DFT results

Within SevenNet-0 (machine-learned potential), the calcium rhodium vanadium oxide Ca$_2$RhVO$_6$ [P4/mmm] (remark: without LO-TO splitting) is found to have a highest zone-center phonon frequency of 796 cm⁻¹.
Within PBEsol, CsGeI3 [R3m] (-0.5% biaxial strain in the (11-20) plane) (remark: without LO-TO splitting) is found to have a highest zone-center phonon frequency of 129 cm⁻¹.